{"formula": "Ru(0001)-(2×2) with 0.25 ML of O in hcp sites", "case": "surface O atom (bonded to 2 Ru, and to Si of the adsorbate; 0.6 Å above the adsorbate-free surface's top heavy atom) beside reacted SiH2(NEt2)2 (split into C8H20N2Si (on O and Ru) and 2 × H (on Ru)), coverage = 0.57/nm2", "xc": "RPBE ΔSCF on r²SCAN+rVV10 geometries", "remark": "its lab check passed, but had no case like this; other products may be lower", "O 1s binding energy (referenced to the Fermi level, calibrated to one measured line) [eV]": 529.81}
{"formula": "α-cristobalite SiO2(101) with 4.9 single silanols per nm²", "case": "surface O atom (bonded to H and Si, and to Ga of the adsorbate; donating an H bond to O; 0.1 Å below the adsorbate-free surface's top heavy atom) beside the adsorbed product of the step O-GaMe2* + NH3 → O-GaMe(NH2)* + CH4 (earlier: GaMe3 binds at O-H and loses Me as CH4), coverage 0.61 per nm²", "xc": "PBEsol ΔSCF on r²SCAN+rVV10 geometries", "remark": "its lab check passed, but had no case like this; the product may have lower forms", "O 1s binding energy (referenced to the vacuum level of the adsorbate-free surface, calibrated to one measured line) [eV]": 539.31, "EB(O 1s) − EB(substrate O 1s) [eV]": 1.37}
{"formula": "amorphous Al2O3 surface at a coverage of 7.2 OH per nm²", "case": "surface O atom (bonded to H and 2 Al, and to Zr of the adsorbate; donating an H bond to O; 1.2 Å below the adsorbate-free surface's top heavy atom) beside intact adsorbed Zr(NMe2)4, coverage = 0.45/nm2", "xc": "PBEsol ΔSCF on r²SCAN+rVV10 geometries", "remark": "its lab check passed, but had no case like this; one small patch, and a learned potential made the glass; the surface is metastable, as it has a lower form; at best metastable, as a reacted form is lower", "O 1s binding energy (referenced to the vacuum level of the adsorbate-free surface, calibrated to one measured line) [eV]": 537.15, "EB(O 1s) − EB(substrate O 1s) [eV]": 1.11}
{"formula": "hydroxylated hexagonal La2O3(0001), with 10.0 OH per nm²", "case": "surface O atom (bonded to 2 H and La; donating an H bond to O; 0.7 Å above the adsorbate-free surface's top heavy atom) beside reacted SiHCl3 (split into Cl2HSi (on O) and Cl (on La)), coverage 0.83 per nm²", "xc": "PBEsol ΔSCF on r²SCAN+rVV10 geometries", "remark": "its lab check passed, but had no case like this; one of several forms of this termination; the surface is metastable, as it has a lower form; other products may be lower; a little less sure, as it converged slowly", "O 1s binding energy (referenced to the vacuum level of the adsorbate-free surface, calibrated to one measured line) [eV]": 536.04}
{"formula": "bare InP(110)", "case": "O atom (in O3Ru; bonded to Ru, and to P of the surface) of reacted RuO4 (split into O3Ru (on In and P) and O (on In and P)), coverage 0.68 per nm²", "xc": "r²SCAN ΔSCF on r²SCAN+rVV10 geometries", "remark": "its lab check passed, but had no case like this; other products may be lower", "O 1s binding energy (referenced to the vacuum level of the adsorbate-free surface, calibrated to one measured line) [eV]": 536.10}
{"formula": "bare (0001)-oriented cobalt surface", "case": "O atom (bonded to C, and to 2 Co of the surface) of intact adsorbed EtCOOH, coverage = 1.19/nm2", "xc": "PBEsol ΔSCF on r²SCAN+rVV10 geometries", "remark": "its lab check passed, but had no case like this", "O 1s binding energy (referenced to the Fermi level, calibrated to one measured line) [eV]": 532.74}
{"formula": "bare monoclinic HfO2(-111)", "case": "surface O atom (bonded to 2 Hf, and to Si of the adsorbate; 0.2 Å above the adsorbate-free surface's top heavy atom) beside the adsorbed product of the step SiCl4 → SiCl3* + Cl*, coverage 0.76 per nm²", "xc": "r²SCAN ΔSCF on r²SCAN+rVV10 geometries", "remark": "its lab check passed, but had no case like this; the product may have lower forms", "O 1s binding energy (referenced to the vacuum level of the adsorbate-free surface, calibrated to one measured line) [eV]": 536.94, "EB(O 1s) − EB(substrate O 1s) [eV]": 1.46, "O 1s CLS in the initial-state approximation, relative to the substrate peak [eV]": 0.75, "final-state contribution to the O 1s core-level shift relative to the substrate peak [eV]": 0.71}
{"formula": "bare (111)-oriented copper surface", "case": "O atom (bonded to C and Si; one of 2 alike) of intact adsorbed SiPh(OMe)3, coverage = 0.67/nm2", "xc": "RPBE ΔSCF on r²SCAN+rVV10 geometries", "remark": "its lab check passed, but had no case like this; the hole is probably overscreened in this small cell; a charge-transfer final state, so the main line may lie higher", "O 1s binding energy (referenced to the Fermi level, calibrated to one measured line) [eV]": 533.10}